Computed values

Compound	Space group	Method	Conduction-band density of states effective mass [m_e]	m*$_{e}$ along the lightest axis [m_e]	Energy separation to the next conduction band at the CBM [eV]	DOS effective mass m$_{d}$* for holes [m_e]	Minimum eigenvalue of the hole effective-mass tensor [m_e]	Hole effective mass in the heaviest direction [m_e]
HgSi$_{2}$O$_{4}$	R$\bar{3}$m, no. 166	r2SCAN	2.16	0.39	2.00	1.07	0.71	3.50